| Crystal | Symmetry | Case | Method | Remark | Formation energy from the elements [eV/atom] |
|---|---|---|---|---|---|
| TaPbS2 | P63/mmc | - | RPBE | doubtful: it includes the strain energy of another functional's geometry | -0.75 |
| Ag2InGaSe4 | I-4 | 3 + 3 superlattice | DFT-PBEsol | - | -0.39 |
| Sc2AlInN4 | I-4m2, No. 119 | 1/1 superlattice | DFT-PBEsol | - | -1.21 |
| Bi2AlRuO6 | R3 | 2 + 2 superlattice | DFT-PBE | - | -1.47 |